DFT results

At the VASP (PBEsol) level, 10^18.4 cm⁻³ Zn-doped GaAs from growth at 400 °C and anion share 0.7 shows a log10 of the holes per cm³ of 18.40, an acceptor level of 0.0212 eV, a log10 of the solubility per cm³ of 20.35 and a supersaturation of -0.591 eV. At the HSE (25% exact exchange in Si, 33% in Ge) defect energies with mass action level, Si:B (N_B = 10^19.8 cm⁻³, T_growth = 1000 °C) shows a log10 of the holes per cm³ of 19.80 and a supersaturation of 0.255 eV. According to VASP (PBEsol with hybrid band edges), SnSe, doped with 10^19 cm⁻³ Na, grown at 400 °C with anion share 1 has a log10 of the holes per cm³ of 19.03, a log10 of the compensating charge per cm³ of 13.09 and a supersaturation of -0.223 eV. At the VASP (PBEsol) level, 10^20.6 cm⁻³ Ta-doped WS2 from growth at 600 °C and anion share 0.3 shows a log10 of the holes per cm³ of 20.60, a log10 of the solubility per cm³ of 20.67 and a supersaturation of -0.0446 eV. At the VASP (PBEsol with hybrid band edges) level, WSe2–40% WS2 solid solution with 10^20.65 cm⁻³ Ta doping, grown at 1100 °C (anion share 0.6) shows a log10 of the holes per cm³ of 20.65, a log10 of the solubility per cm³ of 20.75 and a supersaturation of -0.0647 eV. At the DFT code (r2SCAN) level, beryllium-doped c-BN grown at 1700 °C (anion share 1) with a doping level of 10^19.1 cm⁻³ shows a log10 of the holes per cm³ of 18.45, an acceptor level of 0.174 eV and a supersaturation of -0.548 eV. According to our DFT code (r2SCAN), 10^19.7 cm⁻³ Ge-doped AlSb from growth at 900 °C and anion share 0 has a log10 of the holes per cm³ of 19.70, a log10 of the solubility per cm³ of 20.44 and a supersaturation of -0.397 eV. According to VASP (PBEsol), Si:Ga (N_Ga = 10^18 cm⁻³, T_growth = 900 °C) has a log10 of the holes per cm³ of 17.91. At the HSE (33% exact exchange) defect energies in mass action level, beryllium-doped GaSb with a dopant concentration of 10^19.75 cm⁻³, annealed at 550 °C after growth at 700 °C, an anion share of 0.9 and a hydrogen partial pressure of 10^−0.5 bar shows a log10 of the holes per cm³ of 19.75, a log10 of the compensating charge per cm³ of 17.12, a log10 of the solubility per cm³ of 20.23 and a supersaturation of -0.246 eV. At the VASP (PBEsol with hybrid band edges) level, InAs with 47% GaAs, doped with 10^18.5 cm⁻³ Cd, grown at 600 °C with anion share 0.6 and 10^−1 bar of hydrogen, annealed at 400 °C shows a log10 of the holes per cm³ of 18.50, an acceptor level of 0.0219 eV, a log10 of the compensating charge per cm³ of 15.05 and a supersaturation of -0.0603 eV. At the VASP (PBEsol) level, (Li, S)-codoped ZnTe (10^17.35 and 10^20.7 cm⁻³, respectively) grown at 1000 °C and an anion share of 1 shows a log10 of the holes per cm³ of 19.50, a log10 of the compensating charge per cm³ of 15.14 and a supersaturation of -0.0164 eV. At the VASP (PBEsol) level, Ge with 10% Si, doped with 10^19.92 cm⁻³ Ga, grown at 900 °C shows a log10 of the holes per cm³ of 19.92, a log10 of the solubility per cm³ of 20.93 and a supersaturation of -0.687 eV.